DFT results

## NiSi [Fm-3m]
PW91 results
remark: doubtful: it includes the strain energy of another functional's geometry
energy relative to the Pmmn structure: 446.7 meV/atom

## O<sub>5</sub>Ta<sub>2</sub> [Pbam, No. 55]
revPBE results
remark: doubtful: it includes the strain energy of another functional's geometry
energy relative to the Pmmn structure: 45.46 meV/atom

## HfZrO4 [Cmmm]
MACE-MPA-0 (machine-learned potential) results
energy relative to the Pmmn structure: -8.73 meV/atom